optB86b-vdW gives a parallel bilayer of InSe in AbbA AbbA stacking (anion sites in capitals, lowest plane first, at a biaxial strain of +1%) (remark: not checked against measurements; sensitive to the choice of valence shells) an energy relative to AbbA BccB stacking of 97.94 meV per unit cell and an interlayer spacing between the facing atomic planes of 3.761 Å.